| compound | space group | functional | Fermi-level density of states [per eV per atom] |
|---|---|---|---|
| La2Rh4AlSi3 | P-4m2 | r2SCAN meta-GGA | 0.70 |
| ZnInSnS4 | Imma | r2SCAN meta-GGA | 0.28 |
| Y$_{4}$Co$_{4}$Al | No. 12 | r2SCAN meta-GGA | 0.70 |
| HfTaMo$_{14}$ | No. 65 | r2SCAN meta-GGA | 0.50 |
| YNi$_{4}$Sn | No. 65 | r2SCAN meta-GGA | 0.79 |
| Y$_{2}$Rh$_{5}$ZnGa$_{2}$ | No. 127 | r2SCAN meta-GGA | 0.44 |
| CaRhIr$_{2}$Ga$_{4}$ | No. 166 | r2SCAN meta-GGA | 0.37 |
| MoPdPt | No. 62 | r2SCAN meta-GGA | 0.65 |
| LaPd$_{2}$AlSn | No. 129 | r2SCAN meta-GGA | 0.59 |
| Sc$_{4}$Mg$_{5}$Hf | No. 123 | r2SCAN meta-GGA | 0.91 |
| PbS | No. 221 | r2SCAN meta-GGA | 0.18 |
| Sc$_{6}$RhSe$_{2}$ | No. 189 | r2SCAN meta-GGA | 0.85 |
| Ni2PtTe6 | C2/m | r2SCAN+rVV10 | 0.47 |
| Ti$_{3}$GaCN | No. 164 | r2SCAN meta-GGA | 0.43 |
| Ba$_{3}$SnO | No. 74 | r2SCAN+rVV10 | 0.021 |
| IrGaAl4 | I41/amd | r2SCAN meta-GGA | 0.31 |
| Ba$_{2}$IrNSe | No. 123 | r2SCAN+rVV10 | 0.15 |
| Ba$_{3}$In$_{2}$Si$_{4}$ | No. 12 | r2SCAN meta-GGA | 0.18 |
| Sc$_{3}$NiSi$_{3}$ | No. 12 | r2SCAN meta-GGA | 0.47 |
| VPd3Cu2 | P4/mmm | r2SCAN meta-GGA | 0.65 |
| ZrVSn | No. 129 | r2SCAN meta-GGA | 0.50 |
| SrAgGa$_{2}$Si | No. 44 | r2SCAN meta-GGA | 0.22 |
| La$_{8}$P$_{3}$SeS$_{4}$ | No. 166 | r2SCAN+rVV10 | 0.34 |
| Ca$_{3}$LaMg$_{4}$ | No. 123 | r2SCAN meta-GGA | 0.79 |